First-principles data

PBE+U run on Sr2VRuO6 (space group P-1) finished: net magnetization = 0.1 μB per atom
AM05 run on CoNi4Cu5 (space group P-6m2), (0001) in-plane biaxial strain of -3% finished: net magnetization = 0.2 μB per atom
PBEsol run on TiHf2NbO8 (space group Pmmm), +2.4% biaxial strain in the (100) plane finished: net magnetization = 0.0 μB per atom
PBE+U run on GdRe4Si2 (space group P4_2/mnm) finished: net magnetization = 1.0 μB per atom
r²SCAN run on FeCoNi2 (space group F-43m) finished: net magnetization = 1.5 μB per atom
PBE run on face-centered cubic cobalt finished: net magnetization = 1.6 μB per atom [experiment: saturation moment per atom 1.7 μB (close-packed cubic)]
WC run on CoRu3GeSi3 (space group Pm) finished: net magnetization = 0.0 μB per atom
LDA run on manganese dichloride (space group C2/m), +1.5% [100]/[010] shear strain finished: net magnetization = 0.0 μB per atom
PBE+U run on Rb3V2F9 (space group P63/mmc) finished: net magnetization = 0.3 μB per atom
PBEsol run on FeCo2 (space group C2/m) finished: net magnetization = 1.9 μB per atom
rSCAN run on LiMnAs (space group P4/nmm) finished: net magnetization = 0.0 μB per atom
r²SCAN run on KV4O8 (space group Cm) finished: net magnetization = 0.4 μB per atom